DFT results

- Ti-Ge-O glass (cation ratio Ti:Ge = 85:15): r2SCAN+rVV10 (remark: a learned potential made the glass) volumetric mass density 3.925 g/cm3, E 105 GPa, cation coordination number (mean) 5.43, average bond length d_avg 1.925 Å, energy of formation ΔEf -3.04 eV atom⁻¹
- AlSiON glass (20.9 at.% Al, 17.8 at.% Si, 49.6 at.% O and 11.6 at.% N): r2SCAN meta-GGA (remark: a learned potential made the glass) static relative permittivity εr 7.26
- Ge–As–Te–Se glass (5 at.% Ge, 13 at.% As, 56 at.% Te and 26 at.% Se): r2SCAN with HSE06's shift (remark: a learned potential made the glass) refractive index at a wavelength of 1550 nm 4.245
- silicon strontium oxide glass (Sr/(Si+Sr) = 0.23): r2SCAN with HSE06's shift (remark: a learned potential made the glass) theoretical optical band gap (Tauc) 6.46 eV, refractive index at a wavelength of 633 nm 1.544
- Ge–As–Sb–Se glass (6 at.% Ge, 24 at.% As, 15 at.% Sb and 55 at.% Se): HSE06 hybrid DFT (remark: a learned potential made the glass) theoretical gap without tail states 2.06 eV
- titanium silicon hafnium oxide glass (Ti0.67Si0.21Hf0.12O2): r2SCAN with HSE06's shift (remark: a learned potential made the glass) theoretical optical band gap (Tauc) 4.23 eV, refractive index at a wavelength of 633 nm 2.142
- amorphous Si46S40Te14: r2SCAN with HSE06's shift (remark: a learned potential made the glass; this method failed a lab check: Tauc gap, between like materials) theoretical optical band gap (Tauc) 2.11 eV
- In-Zn-Ga-O glass (cation ratio In:Zn:Ga = 63:32:5): r2SCAN meta-GGA (remark: a learned potential made the glass) static relative permittivity εr 14.9
- amorphous As27Ge18Si13Se42: HSE06 hybrid DFT (remark: a learned potential made the glass) theoretical gap without tail states 2.05 eV
- Ge–As–Se glass (34 at.% Ge, 21 at.% As and 45 at.% Se): r2SCAN with HSE06's shift (remark: a learned potential made the glass) refractive index at a wavelength of 1550 nm 3.060
- Ge–Si–S glass (9 at.% Ge, 9 at.% Si and 82 at.% S): r2SCAN+D3 (remark: a learned potential made the glass) per-atom formation energy -0.218 eV atom⁻¹
- amorphous Ge27Sb25Te48: HSE06 hybrid DFT (remark: a learned potential made the glass) theoretical gap without tail states 1.16 eV
- hafnium lanthanum tungsten oxide glass (La/(Hf+La+W) = 0.23, W/(Hf+La+W) = 0.2): r2SCAN+rVV10 (remark: a learned potential made the glass) volumetric mass density 7.843 g/cm3, E 97.5 GPa, cation coordination number (mean) 6.32, average bond length d_avg 2.171 Å, energy of formation ΔEf -3.39 eV atom⁻¹
- indium tin germanium oxide glass (Sn/(In+Sn+Ge) = 0.24, Ge/(In+Sn+Ge) = 0.17): r2SCAN meta-GGA (remark: a learned potential made the glass) static relative permittivity εr 14.8
- tantalum hafnium silicon niobium oxide glass (Hf/(Ta+Hf+Si+Nb) = 0.3, Si/(Ta+Hf+Si+Nb) = 0.29, Nb/(Ta+Hf+Si+Nb) = 0.06): r2SCAN with HSE06's shift (remark: a learned potential made the glass) theoretical optical band gap (Tauc) 4.88 eV, refractive index at a wavelength of 633 nm 1.894
- indium silicon tin oxide glass (Si/(In+Si+Sn) = 0.14, Sn/(In+Si+Sn) = 0.11): r2SCAN+rVV10 (remark: a learned potential made the glass) volumetric mass density 6.396 g/cm3, E 100 GPa, cation coordination number (mean) 5.49, average bond length d_avg 2.100 Å, energy of formation ΔEf -1.96 eV atom⁻¹
- W-doped In2O3 glass (19 cation % W): r2SCAN+rVV10 (remark: a learned potential made the glass) volumetric mass density 6.956 g/cm3, E 91.2 GPa, cation coordination number (mean) 5.66, average bond length d_avg 2.107 Å, energy of formation ΔEf -1.91 eV atom⁻¹
- amorphous Si51Al38Y11 oxynitride with 41% N: r2SCAN+rVV10 (remark: a learned potential made the glass) volumetric mass density 3.249 g/cm3, E 155 GPa, cation coordination number (mean) 4.40, average bond length d_avg 1.863 Å, energy of formation ΔEf -2.32 eV atom⁻¹
- tin germanium zinc oxide glass (Ge/(Sn+Ge+Zn) = 0.27, Zn/(Sn+Ge+Zn) = 0.1): r2SCAN meta-GGA (remark: a learned potential made the glass) static relative permittivity εr 14.1
- tantalum lanthanum niobium oxide glass (La/(Ta+La+Nb) = 0.12, Nb/(Ta+La+Nb) = 0.06): r2SCAN+rVV10 (remark: a learned potential made the glass) volumetric mass density 7.287 g/cm3, E 88.0 GPa, cation coordination number (mean) 5.91, average bond length d_avg 2.052 Å, energy of formation ΔEf -3.12 eV atom⁻¹
- aluminum tantalum niobium oxide glass (Ta/(Al+Ta+Nb) = 0.3, Nb/(Al+Ta+Nb) = 0.16): r2SCAN with HSE06's shift (remark: a learned potential made the glass) theoretical optical band gap (Tauc) 4.67 eV, refractive index at a wavelength of 633 nm 1.911
- As–Te–Se glass (32 at.% As, 10 at.% Te and 58 at.% Se): r2SCAN with HSE06's shift (remark: a learned potential made the glass) refractive index at a wavelength of 1550 nm 3.136
- SiAlBSrON glass (23.6 at.% Si, 6.1 at.% Al, 5.7 at.% B, 5.3 at.% Sr, 38 at.% O and 21.4 at.% N): r2SCAN meta-GGA (remark: a learned potential made the glass) static relative permittivity εr 7.10
- amorphous Ta62Ba30Sr8 oxide: r2SCAN with HSE06's shift (remark: a learned potential made the glass) theoretical optical band gap (Tauc) 4.90 eV, refractive index at a wavelength of 633 nm 1.940